{"compound": "BH3* → BH2* + H* on Rh(111) at an hfac precoverage of 1.3 nm⁻²", "system": "1.57 nm² cell, hfac: hexafluoroacetylacetonate", "method": "rev-vdW-DF2", "B-H distance in the transition state (breaking bond) [Å]": 2.12, "magnitude of the transition state's imaginary frequency (rigid slab) [cm-1]": 181, "net Bader charge on the adsorbate in the transition state [e]": 0.16, "zero-point correction to the forward barrier [eV]": -0.07}